gaseous WOCl4(thf)⁻, doublet, anion of: tetrachlorooxo(tetrahydrofuran)tungsten by ωB97X-D3(BJ) => widest angle at tungsten between W–Cl and W–O bonds 100 deg, O-W-O bond angle 180 deg